Simulation summary

We ran DFT (LDA) on the (110) facet of UNi2In [Fm-3m, cubic] (4.5 Å thick layer) and found that its average DOS within approximately ±0.2 eV of the Fermi level is 2.536 states/eV per atom, its spin polarisation near the Fermi level is 68.41 % and its maximum local spin moment is 1.652 μB.